Simulation summary

## orthorhombic Ta3N5, W on the Ta site, occupying 8f with 6 N neighbours at an average 2.09 Å
r2SCAN with HSE06 band edges results
highest stable charge: 1 e
lowest stable charge: 0.00 e

## CuAu-I Ga0.5Al0.5As, Ti on the Ga site, alloy with an ordered atomic arrangement
r2SCAN with HSE06 band edges results
remark: this method missed its lab check
highest stable charge: 1 e
lowest stable charge: -1 e

## alpha-Ga2O3, W on the Ga site
r2SCAN with HSE06 band edges results
remark: a further charge may be stable
highest stable charge: 3 e
lowest stable charge: 0.00 e

## ordered Ge0.25Si0.75 (space group P-4m2, #115), W on the Ge site, alloy with an ordered atomic arrangement
DD-RSH-CAM results
remark: a charge may not be stable; this method missed its lab check
highest stable charge: 0.00 e
lowest stable charge: -1 e

## B-Ta2O5 (space group C2/c, #15), Mn on the Ta site
DD-RSH-CAM results
remark: the carriers may be the host's own; a charge may not be stable; this method missed its lab check
highest stable charge: 2 e

## GaAl7N8 (space group Cm), Si on Al's site, an ordered alloy, on the 4b site with 4 N neighbours at a mean 1.89 Å
r2SCAN with HSE06 band edges results
remark: a further charge may be stable; this method missed its lab check
highest stable charge: 1 e
lowest stable charge: 0.00 e

## Al3 N4 Y1 (space group Cm, #8), Co on the Y site, alloy with an ordered atomic arrangement
DD-RSH-CAM results
remark: the carriers may be the host's own; a charge may not be stable; this method missed its lab check
highest stable charge: 3 e

## hexagonal La2O3 (space group P-3m1, #164), Cd on the La site
DD-RSH-CAM results
remark: a further charge may be stable; this method missed its lab check
highest stable charge: 1 e
lowest stable charge: -3 e

## cubic SrTiO3 (space group Pm-3m), Mo on Sr's site
r2SCAN with HSE06 band edges results
remark: a further charge may be stable
highest stable charge: 4 e
lowest stable charge: 1 e

## In4AsP3 (space group P-43m), interstitial H, an ordered alloy
DD-RSH-CAM results
remark: a charge may not be stable; a lower state may be missing; a further charge may be stable; this method missed its lab check
highest stable charge: 1 e
lowest stable charge: -1 e

## As1 In1, Cr on the In site
r2SCAN+rVV10 with HSE06 band edges results
remark: this method missed its lab check
highest stable charge: 1 e
lowest stable charge: 0.00 e

## Al1 N1, Zr on the Al site
r2SCAN with HSE06 band edges results
remark: this method missed its lab check
highest stable charge: 1 e
lowest stable charge: -1 e

## Ga1 P1, Cl on the P site
DD-RSH-CAM results
remark: a further charge may be stable
highest stable charge: 2 e

## Hf1 O2 (space group Pca21, #29), Cu at an interstitial site
DD-RSH-CAM results
remark: a lower state may be missing; the carriers may be the host's own; a charge may not be stable; a further charge may be stable; this method missed its lab check
highest stable charge: 3 e

## rutile SnO2 (space group P42/mnm, #136), Ar at an interstitial site
r2SCAN with HSE06 band edges results
remark: the carriers may be the host's own; a lower state may be missing; a further charge may be stable
highest stable charge: 2 e
lowest stable charge: 0.00 e

## As1 Ge1 Se1 (space group Pnna, #52), P at an interstitial site
r2SCAN+rVV10 with HSE06 band edges results
remark: a lower state may be missing; the guest may have taken a host atom's site; a charge may not be stable; a further charge may be stable
highest stable charge: 3 e